FeCo2Pd (space group P4mm) by EAM (force field) → elastic modulus C44 98.44 GPa, ν_VRH 0.365, longitudinal sound speed in the polycrystalline material 5.045 km/s, shear sound speed (polycrystalline) 2.326 km/s, elastic Debye temperature θD 338.2 K
Ba2RuNbO6 (space group P4/mmm) by PBE → density of states within about 0.2 eV of the Fermi energy 0.258 states/eV per atom, largest on-site spin moment 0.944 Bohr magnetons
SnSb7 (space group R3m) by r²SCAN+D3(BJ) (remark: without LO-TO splitting) → highest-frequency Γ mode without LO–TO splitting 149 cm⁻¹
TaBi2SbO10 (space group P4mm) by TPSS → computed energy band gap 0.00 eV
zinc germanium nitride (space group P21/c) by PBE+D3(BJ) (remark: doubtful: it includes the strain energy of another functional's geometry) → total-energy difference E − E_Pna21 84.82 meV atom⁻¹
cubic cadmium titanate by PBE (remark: doubtful: it includes the strain energy of another functional's geometry) → ΔEf -2.04 eV/atom; vs lab value: CdTiO3 (hexagonal, R-3): formation enthalpy = -1186.6 kJ/mol (298 K)
V4GeSn3 (space group Cm) by PBEsol → density of states within about 0.2 eV of the Fermi energy 0.923 states/eV per atom
TaNb3P4 (space group P1), P1 order with 38% unlike pairs by MACE-MPA-0 (machine-learned potential) → energy relative to the Cm ordering 0.100 meV atom⁻¹